Calculated properties

## La₂Cu₂GeSi(101̄2) slab [P6̄m2, hexagonal], outermost layer CuSi, subsurface 2 La
r²SCAN results
electron work function: 3.33 eV

## LiAsF₆ [R3̄, rhombohedral], O on the F site
r2SCAN with HSE06 band edges results
zero-phonon line for hole capture in charge state -1: 4.96 eV
Franck–Condon relaxation energy on hole trapping by the -1 charge state: 1.90 eV
avg. phonon energy (h⁺ capture at q = -1): 71 meV
Huang–Rhys factor (lower bound) for hole capture in the -1 charge state: 26.9
classical activation energy for non-radiative capture of a hole by the defect with charge -1: 1.24 eV
E_em (radiative h⁺ capture, initial charge -1): 3.07 eV

## PbSb2O6-type CaSb2O6 [P-31m], La on Ca's site
HSE06 results
remark: further charges may be stable
E(+/0) - E_VBM: 4.71 eV
E_CBM - E(+/0): 0.07 eV

## Hf3O3N2 [Cmcm], Hf vacancy, site 4c at 0 0.19 0.25
r2SCAN with HSE06 band edges results
E(2+/+) - E_VBM: 1.50 eV
E_CBM - E(2+/+): 3.07 eV
E(+/0) - E_VBM: 1.87 eV
E_CBM - E(+/0): 2.71 eV
E(0/4−) - E_VBM: 2.17 eV
E_CBM - E(0/4−): 2.41 eV